DFT results

| Crystal | Space group | Case | Functional | Remark | Result |
|---|---|---|---|---|---|
| dehydrated amorphous SiO2 surface exposing strained silicon atoms and bearing 1.4 free OH groups per square nanometer | - | C atom (bonded to 2 H and 2 C; the higher in binding energy of 2 such) of intact adsorbed BuSH, at a coverage of 0.69/nm² | HSE06 ΔSCF on r2SCAN+rVV10 geometries | its lab check passed, but had no case like this; one small patch, and a learned potential made the glass; the surface is metastable, as it has a lower form | C 1s BE (vs. E_vac of the adsorbate-free surface, one-point calibration to experiment) 291.25 eV |
| P in place of one Ti atom 1.3 Å below the Si-terminated C49-TiSi2(021) surface | - | axes a < c < b, P relaxes off the site | BEEF-vdW on rescaled rev-vdW-DF2 geometries | the same calculation in rev-vdW-DF2 missed its lab check on pure metals; the real surface would probably be partly covered by its own adatoms; metastable, as the impurity lies lower away from the site; reference state: metastable, as a structure with a displaced host atom lies over 1 eV lower | segregation energy relative to the equivalent site 4.5 Å below the surface (negative if this site is favored) -2.10 eV |
| zinc-blende ZnSe | F-43m | vacancy of Se next to interstitial H, charge +1, C2v symmetry | RPBE at r2SCAN's lattice | - | mean bond length d_H–Zn from the defect H to its 2 nearest Zn atoms (64-atom host supercell, 1×1×1 k-mesh) 1.776 Å |
| gas-phase conversion of NbCl5 to Nb(SiCl3)Cl4 via silylation by SiHCl3 with release of HCl | - | - | PBE0-D3(BJ)//ωB97X-D3(BJ) | not checked against measurements | enthalpy change from reactants to products at 298 K 87.9 kJ/mol |
| amorphous 3:1:2 indium-gallium-zinc oxide | - | O atom (bonded to 1 In and 2 Ga at 1.83 to 2.16 Å), undefected host, quenched structure no. 7 | r2SCAN meta-GGA | such values missed their lab check; a learned potential made the glass | C_Q (e²qQ/h) of ¹⁷O 5.41 MHz; quadrupolar asymmetry parameter η_Q 0.28 |
| a-InGaZnO4 (cooling rate 270 K/ps) | - | In atom (bonded to 6 O at 2.08 to 2.45 Å), undefected host, quenched structure no. 5 | r2SCAN with semicore states | such values missed their lab check, which had only other elements; a learned potential made the glass | quadrupole coupling constant C_Q of ¹¹⁵In -282 MHz |
| the gas-phase dissociation CuCl(PMe3) → Cu(PMe3) + Cl | - | - | ωB97M-V//ωB97X-D3(BJ) | not checked against measurements | D_0 5.20 eV |
| anatase TiO2 with 1 Ce for Ti in 16 formula units | - | stress-free, space group C2 | r2SCAN+rVV10 | not checked against measurements | effective number of nearest neighbors around Ce 5.9; maximum displacement of cerium atoms from their ideal sites 0.01 Å; maximum displacement of oxygen atoms from their ideal sites 0.24 Å |
| cubic O3SrTi | Pm-3m, No. 221 | cubic perovskite, (001)[100] shear, remaining stress components relaxed | r2SCAN meta-GGA | in r2SCAN the structure is unstable, or nearly so, even before it's strained | smallest strontium–oxygen separation at maximum stress between atoms that were neighbours at zero strain 2.48 Å; length of the longest original Sr–O bond at the stress maximum 3.28 Å; smallest titanium–oxygen separation at maximum stress between atoms that were neighbours at zero strain 1.88 Å; length of the longest original Ti–O bond at the stress maximum 2.22 Å |
| the gas-phase ion-pair formation e⁻ + CHClI → CClI⁺ + H⁻ + e⁻ | - | - | CCSD(T)//ωB97X-D3(BJ) | not checked against measurements | 0 K thermochemical threshold energy 11.60 eV |
| clean Re(0001) | - | recoil ejection of Re from the surface, outermost Re atom (9 Re–Re bonds to the surface) given a recoil energy of 11.34 eV along the outward normal, 0.79 nm² cell, 0 K, single trajectory | r2SCAN molecular dynamics | - | local magnetic moment in the atomic spheres of the Re at 15.95 fs 0.00 μB; local magnetic moment in the atomic spheres of the Re at 33.37 fs 2.26 μB; local magnetic moment in the atomic spheres of the Re at 49.44 fs 3.14 μB; local magnetic moment in the atomic spheres of the Re at 71.63 fs 3.96 μB; local magnetic moment in the atomic spheres of the Re at 98.39 fs 4.37 μB; local magnetic moment in the atomic spheres of the Re at 125.72 fs 4.59 μB |
| the gas-phase reaction Ga(iPr)Cl2 → GaHCl2 + propene | - | - | transition-state theory on ωB97M(2)//PBE0-D3(BJ) | not checked against measurements | log10 of the high-pressure-limit rate constant in s⁻¹ at 200 °C -9.2; log10 of the high-pressure-limit rate constant in s⁻¹ at 300 °C -5.3; log10 of the high-pressure-limit rate constant in s⁻¹ at 400 °C -2.6 |
| non-polar Pbcn phase of HfO2 with 25% of the cations replaced by Zr | - | cell and ions relaxed to zero stress, single Hf24Zr8O64 SQS cell | r2SCAN+rVV10 | - | mean Bader charge on Zr atoms 2.71 e; mean Bader charge on Hf atoms 2.74 e; mean Bader charge on O atoms -1.37 e |
| zinc-blende BN | - | V_N center, spin-1/2 center with net charge 0 and nearly D_2d geometry | PBEsol on HSE06 geometries | - | summed spin population Σρ(B) 0.84 electrons; summed spin population Σρ(N) 0.16 electrons |
| lone copper adatom at an A step on Cu(111) whose edge has germanium in every second site | - | - | r2SCAN+rVV10 | this method missed its lab check on metal adatoms; the added element's arrangement is assumed | adsorption energy of the adatom attached to the step from the lower terrace, free-atom reference (negative = bound) -3.802 eV |
| hydroxylated monoclinic HfO2 (001) surface with 7.6 bridging OH/nm², after uptake of 1.9 HF/nm² | - | removal of one surface atom as H2O(g), 1.05 nm² slab cell | RPBE//r2SCAN+rVV10 | not checked against measurements; an upper bound | energy cost of removal at the easiest site found, with any ligands abstracted from the surface 0.48 eV |
| amorphous 2:1:1 indium-gallium-zinc oxide | - | O atom (bonded to 2 In and 2 Ga at 1.89 to 2.45 Å), undefected host, quenched structure no. 3 | LAK on r2SCAN geometries | such values missed their lab check; a learned potential made the glass | C_Q (e²qQ/h) of ¹⁷O 3.00 MHz |
| SiH2Cl2 adsorbed on Mo(321) | - | - | optB88-vdW//rev-vdW-DF2 | the same calculation in rev-vdW-DF2 missed its lab check; some starts fell apart, so it may be short-lived | E_ad (negative = bound) -0.87 eV; energy of formation from HCl(g), SiH4(g) and H2(g) -2.51 eV |
| Pd adatom on a free-standing 1H-MoSe2 monolayer containing a single top-layer Se vacancy | - | - | HSE06+rVV10 on r2SCAN+rVV10 geometries | the same calculation in r2SCAN+rVV10 missed its lab check | adsorption energy at the most stable site, relative to the isolated atom (positive = bound) 4.21 eV; energy at the penetration transition state, referenced to the free atom 0.55 eV; relative energy of the deepest site (zero: adatom on pristine sheet) -2.13 eV; energy at the through-sheet saddle point with respect to an adatom on the defect-free sheet 2.62 eV |
| gas-phase reaction Cu(NEtMe) → CuH + MeN=CHMe | - | - | transition-state theory on ωB97M(2)//PBE0-D3(BJ) | not checked against measurements | log10 of the high-pressure-limit rate constant in s⁻¹ at 200 °C -1.9; log10 of the high-pressure-limit rate constant in s⁻¹ at 300 °C 0.7; log10 of the high-pressure-limit rate constant in s⁻¹ at 400 °C 2.6 |
| Pt(111) with adsorbed H2O | - | - | optB88-vdW//rev-vdW-DF2 | the same calculation in rev-vdW-DF2 missed its lab check | E_ad (negative = bound) -0.41 eV |
| amorphous In2O3 | - | In atom (bonded to 6 O at 2.07 to 2.28 Å) (the higher in coupling of 2 such), undefected host, quenched structure no. 2 | r2SCAN meta-GGA | such values missed their lab check, which had only other elements; a learned potential made the glass | quadrupole coupling constant C_Q of ¹¹⁵In 175 MHz; quadrupolar asymmetry parameter η_Q 0.41 |
| the gas-phase reaction InCl2(NCO) → InCl2 + NCO | - | - | a collision-limit estimate on PBE0-D3(BJ) | not checked against measurements | upper-limit estimate of log10(k_∞ / s⁻¹) at T = 200 °C -18.4; upper-limit estimate of log10(k_∞ / s⁻¹) at T = 300 °C -12.0; upper-limit estimate of log10(k_∞ / s⁻¹) at T = 400 °C -7.5 |
| the aqueous cleavage of the Si-N bond of Si(NH2)2F-NHSiH3 (a cluster model of silicon nitride) by water | - | 6 further explicit waters, in pure water, associative path | PBE0-D3(BJ)/SMD//B3LYP-D4 | this method missed its lab check; in ωB97M-V/SMD it lies below a neighboring minimum, so is no barrier from that side | ΔG(separated reactants → TS2) at 25 °C (H transfer) 43.1 kJ/mol; free energy of the third transition state (2 hydrogen transfers) relative to the isolated reactants at 25 °C 40.8 kJ/mol; G(TS5) − G(separated reactants) for H transfer at 25 °C 8.1 kJ/mol |